First-principles data

[RPBE] rock-salt TiC in Fm-3m, neutral Ti vacancy, 32-atom cell: electronic density of states near the Fermi level (within about 0.4 eV) = 0.249 states/eV per atom
[DFT-PBEsol] tetragonal Ag₃In₂Sn in P4/mmm, Pb dopant on an In site (Pb(In)), 1 out of 8: electronic density of states near the Fermi level (within about 0.4 eV) = 0.352 states/eV per atom
[DFT-PBE] NbWS₄, P dopant on a S site (P(S)) (next to 1 Nb and 2 W) in a sheet, 4.17% P-doped: electronic density of states near the Fermi level (within about 0.4 eV) = 0.474 states/eV per atom
[DFT-PBE] hexagonal Li₂Ag₃Au₃ in P6̄m2: electronic density of states near the Fermi level (within about 0.4 eV) = 0.270 states/eV per atom